First-principles data

MgCd4S3Se2 in R3m, (11-20) surface, 6.3 Å film by DFT-HSE06 -> mean nearest-neighbour distance 2.495 Å, separation of the film's two opposite outermost atomic planes 4.727 Å, minimum atomic pair distance r_min 2.371 Å
La4HfAs5 in I4, tetragonal, (100) facet, 9.4 Å slab by DFT-r2SCAN -> mean nearest-neighbour distance 2.806 Å, separation of the film's two opposite outermost atomic planes 8.799 Å, minimum atomic pair distance r_min 2.585 Å